Calculated properties

compound & symmetry & functional & volume [Å3/atom] \\
\hline
La5SeP4 & R-3m & PET-MAD-S 1.6 (machine-learned potential) & 28 \\
monoclinic Ti$_{8}$AgNiPt$_{2}$ & P2/m, monoclinic & EAM (force field) & 17 \\